First-principles data

With r2SCAN-D4//ωB97X-D3(BJ), we obtain for the gas-phase dissociative electron attachment e⁻ + EtPO3H2 → CH3CHP(O)(OH)2 + H⁻ (parent molecule: ethylphosphonic acid) (remark: not checked against measurements) a thermochemical threshold Eth(0 K) of 3.29 eV. Calculations on V on Si's site at the Lomer edge dislocation in Si [Fd-3m, No. 227] (Burgers vector 1/2⟨110⟩, line along ⟨110⟩, glide plane (001), core structure: 5/7 ring, one defect per 15.4 Å of line) with DFT (r2SCAN) (remark: the crystal between the cell's cores is strongly sheared) yield a dNN(V), bulk, q = -1 of 2.43 angstrom, a Lowdin charge of V, bulk defect in charge state -1 of 0.72 e and a m_Hirshfeld(V) in the bulk, q = -1 of 1.90 μ_B.